- Sc$_{2}$S$_{3}$(001)/Sb$_{2}$Te$_{3}$(0001): r2SCAN+rVV10 work of separation 0.388 J/m², shortest distance across 3.20 Å, interface dipole 0.312 eV
- SrSe(100)/SrS$_{2}$(001): r2SCAN+rVV10 work of separation 0.446 J/m², shortest distance across 3.14 Å, interface dipole -0.242 eV
- F-43m BP(110) on Ia-3 Y2O3(110): r2SCAN+rVV10 work of separation 0.974 J/m², shortest distance across 1.45 Å, interface dipole 2.42 eV
- As$_{2}$Te$_{3}$(001)/Ba$_{2}$PCl(01-12), coincidence cell 2: r2SCAN+rVV10 work of separation 0.617 J/m², shortest distance across 2.25 Å, interface dipole 2.56 eV
- Al$_{5}$C$_{3}$N(0001)/tetragonal BaTiO$_{3}$(100): r2SCAN+rVV10 work of separation 1.74 J/m², shortest distance across 1.89 Å, interface dipole -0.336 eV
- BeO(11-20)/Te$_{2}$O$_{5}$(10-1), coincidence cell 3: r2SCAN+rVV10 work of separation 1.22 J/m², shortest distance across 1.57 Å, interface dipole 0.228 eV
- BaHfN$_{2}$(001)/Sr$_{2}$Nb$_{2}$O$_{7}$(010): r2SCAN+rVV10 work of separation 0.647 J/m², shortest distance across 2.61 Å, interface dipole -1.76 eV
- TmMg(100)/Ag(100): r2SCAN+rVV10 work of separation 2.36 J/m², shortest distance across 2.70 Å, contact potential -1.20 eV
- P4/mmm BaNb4O6(100) on I4/m Ti5Te4(110): r2SCAN+rVV10 work of separation 1.27 J/m², shortest distance across 2.17 Å, contact potential -0.572 eV
- Ag(100)/Ba$_{2}$SnO$_{4}$(001): r2SCAN+rVV10 (remark: this method failed a lab check: work of separation) work of separation 0.674 J/m²
- Cs$_{2}$PtC$_{2}$(10-10)/CuGaS$_{2}$(101): r2SCAN+rVV10 work of separation 0.441 J/m², shortest distance across 2.51 Å, interface dipole -2.06 eV
- LiTl(110)/BeS(110): r2SCAN+rVV10 (remark: this method failed a lab check: work of separation) work of separation 0.718 J/m²
- Hf$_{5}$Te$_{4}$(110)/TiN(100): r2SCAN+rVV10 work of separation 1.01 J/m², shortest distance across 2.23 Å, contact potential 0.722 eV
- P63/mmc YSF(0001) on F-43m InP(111)B: r2SCAN+rVV10 work of separation 0.727 J/m², shortest distance across 2.12 Å, interface dipole 0.353 eV
- Fe$_{2}$B(001)/V$_{3}$Sn(100): r2SCAN+rVV10 work of separation 4.64 J/m², shortest distance across 2.10 Å, contact potential 0.917 eV
- Li(110)/Ti$_{5}$Si$_{3}$(0001), coincidence cell 4: r2SCAN+rVV10 work of separation 1.88 J/m², shortest distance across 2.55 Å, contact potential 0.330 eV
- Pm-3m FeCo(110) on R-3m SrCN2(01-12): r2SCAN+rVV10 (remark: this method failed a lab check: work of separation) work of separation 0.676 J/m²
- Ir(111)–Ga$_{2}$O$_{3}$(01−12) (corundum structure) interface: r2SCAN+rVV10 (remark: this method failed a lab check: a work of adhesion's change between two substrates) work of separation 1.78 J/m², work of adhesion (at most twice the metal's surface energy) 1.78 J/m², contact angle 113 degrees
- P63/mmc InGaO3(0001) on Pnma K2SO4(100): r2SCAN+rVV10 work of separation 0.581 J/m², shortest distance across 1.95 Å, interface dipole 1.55 eV
- PaN(100)/ScAs(100): r2SCAN+rVV10 work of separation 1.64 J/m², shortest distance across 2.91 Å, contact potential -1.59 eV
- Pm-3m CoGa(110) on Fm-3m Al(110): r2SCAN+rVV10 work of separation 3.27 J/m², shortest distance across 2.43 Å, contact potential 0.828 eV
- TaO$_{2}$(100)/AlF$_{3}$(01-12): r2SCAN+rVV10 (remark: this method failed a lab check: work of separation) work of separation 1.49 J/m²
- AlB$_{2}$(10-11)/monoclinic Al$_{2}$O$_{3}$(100): r2SCAN+rVV10 (remark: this method failed a lab check: work of separation) work of separation 0.701 J/m²
- SiC(111)B [F-43m]/BP(111)A, coincidence cell 3: r2SCAN+rVV10 work of separation 5.77 J/m², shortest distance across 1.70 Å, interface dipole -0.288 eV
- V$_{3}$B$_{2}$(100)/Sr(10-11): r2SCAN+rVV10 work of separation 1.89 J/m², shortest distance across 2.73 Å, contact potential 1.61 eV
- Fm-3m Cu(111) on Fm-3m MgO(100): r2SCAN+rVV10 (remark: this method failed a lab check: work of separation) work of separation 0.781 J/m²
- Mo(110) on N-ended TaN(0001) (tungsten carbide structure): r2SCAN+rVV10 work of separation 5.81 J/m², work of adhesion (at most twice the metal's surface energy) 5.81 J/m², contact angle 43.6 degrees, spacing 1.49 Å
- P4/mmm TiAl(001) on P63/mmc TlInS2(0001): r2SCAN+rVV10 (remark: this method failed a lab check: work of separation) work of separation 0.893 J/m²
- Li$_{3}$P(0001)/YSF(0001): r2SCAN+rVV10 work of separation 1.04 J/m², shortest distance across 1.74 Å, interface dipole -2.22 eV
- Ta$_{2}$C(0001)/TiSi$_{2}$(001) [Fddd]: r2SCAN+rVV10 work of separation 4.84 J/m², shortest distance across 2.52 Å, contact potential 1.32 eV
- PrBr$_{3}$(10-10)/TiO$_{2}$(101) [P4$_{2}$/mnm]: r2SCAN+rVV10 work of separation 0.704 J/m², shortest distance across 2.44 Å, interface dipole 0.410 eV
- Ni$_{2}$In$_{3}$(01-11)/YNiBi(110): r2SCAN+rVV10 (remark: this method failed a lab check: work of separation) work of separation 1.77 J/m²